First-principles data

At the PBEsol level, antimony at the silver position (site 2 of 2) in Ag2AuGeSe4 in I-4 (1/8 substitution) shows an electronic density of states near the Fermi level (within about 0.4 eV) of 0.402 states/eV per atom.
At the TM level, the neutral selenium vacancy (site 1 of 3) in Nb2PdSe6 in C2/m (45-atom simulation cell) shows an electronic density of states near the Fermi level (within about 0.4 eV) of 0.291 states/eV per atom.
According to HISS, germanium at the gallium position (next to 6 Ga, 3 Nb and 3 V) in C2Ga2Nb3V in P3m1 (1/8 substitution) has an electronic density of states near the Fermi level (within about 0.4 eV) of 0.327 states/eV per atom.
According to HSEsol, SiV3 in C2 has an electronic density of states near the Fermi level (within about 0.4 eV) of 0.497 states/eV per atom.
At the r²SCAN level, the neutral silver vacancy in AgAl3Ta2 in P6_3/mmc (36-atom simulation cell) shows an electronic density of states near the Fermi level (within about 0.4 eV) of 0.271 states/eV per atom.
At the OFR2 level, gold at the copper position (4-fold site) in As4Cu3La2Pd in C222 (1/9 substitution) shows an electronic density of states near the Fermi level (within about 0.4 eV) of 0.334 states/eV per atom.
According to r²SCAN, bromine at the selenium position (site 1 of 3) in HfSe3TeZr in P-3m1 (1/18 substitution) has an electronic density of states near the Fermi level (within about 0.4 eV) of 0.266 states/eV per atom.
According to HISS, antimony at the tin position (next to 4 Hf, 4 Nb and 1 Zr) in HfNb2Sn2Zr in I4mm (1/10 substitution) has an electronic density of states near the Fermi level (within about 0.4 eV) of 0.352 states/eV per atom.
At the PBEsol level, a neutral Sn-on-Cu antisite (next to 2 Cu, 6 Pd and 4 Sn) in Pd2CuSn in Pmmm (32-atom cell) shows an electronic density of states near the Fermi level (within about 0.4 eV) of 0.477 states/eV per atom.
According to BEEF-vdW, tin at the hafnium position (site 5 of 5) in ordered HfSe1.4Te0.6 in P3m1 (1/15 substitution) has an electronic density of states near the Fermi level (within about 0.4 eV) of 0.238 states/eV per atom.
At the PBEsol level, cadmium at the aluminum position (3-fold site) in D011 Al3Ni (1/24 substitution) shows an electronic density of states near the Fermi level (within about 0.4 eV) of 0.306 states/eV per atom.
According to optPBE-vdW, the neutral carbon vacancy in CNbTa in P3m1 (27-atom simulation cell) has an electronic density of states near the Fermi level (within about 0.4 eV) of 0.497 states/eV per atom.
According to r2SCAN+rVV10, a neutral platinum-on-gallium antisite defect in GaNiPt2 in P4/mmm (32-atom simulation cell) has an electronic density of states near the Fermi level (within about 0.4 eV) of 0.639 states/eV per atom, a spin polarisation near the Fermi level of -45.64 %, a net spin magnetic moment per cell of 8.271 Bohr magnetons and a max. atomic spin moment ms of 0.760 Bohr magnetons.
According to r²SCAN, HfInMn4 in F-43m has an electronic density of states near the Fermi level (within about 0.4 eV) of 0.605 states/eV per atom, a spin polarisation near the Fermi level of -5.08 % and a max. atomic spin moment ms of 3.639 Bohr magnetons.
At the r²SCAN level, the neutral scandium vacancy (site 2 of 3) in MgPt4Sc5 in P4/mmm (40-atom simulation cell) (remark: doubtful: a label or description may not fit the structure that was computed) shows an electronic density of states near the Fermi level (within about 0.4 eV) of 0.649 states/eV per atom.
At the HSE06 level, the neutral iridium vacancy in GeIr2LaSi in I4mm (25-atom simulation cell) shows an electronic density of states near the Fermi level (within about 0.4 eV) of 0.299 states/eV per atom.